Computed values

Compound	Space group	System	Method	Remark	Result
Na2Ca3B5O8(SO4)2(OH)2Cl	C2/c	Be on B's site, site 4e at 0 0.81 0.25	r2SCAN with HSE06 band edges	further charges may be stable	zero-phonon line for electron capture in charge state 0 4.94 eV; reorganization energy for electron capture by the q = 0 defect 1.52 eV; ⟨ħω⟩ (e⁻ capture, initial q = 0) 101 meV; Huang–Rhys factor (lower bound) for electron capture in the 0 charge state 15.0; classical energy barrier to non-radiative electron capture by the defect in charge state 0 1.92 eV; PL peak position for radiative electron capture by the 0 charge state 3.42 eV
Bi3ScO6	R-3, No. 148	tin substituting for bismuth	r2SCAN with HSE06 band edges	-	ZPL for capture of a valence-band hole (initial charge state -1) 1.78 eV; Franck–Condon shift for hole capture at charge -1 1.04 eV; average phonon energy for hole capture in charge state -1 42 meV; lower limit of the Huang-Rhys parameter for hole capture at q = -1 24.6; classical activation barrier to radiationless hole capture at a centre of charge -1 0.13 eV; luminescence band maximum for radiative capture of a hole by the defect with charge -1 0.74 eV